DFT results

| Crystal | Symmetry | System | Method | Electron work function [eV] |
|---|---|---|---|---|
| Y5CuGa4 | P4/mmm | (1 0 1) surface plane, 3.4 Å thick | r2SCAN+SOC | 3.50 |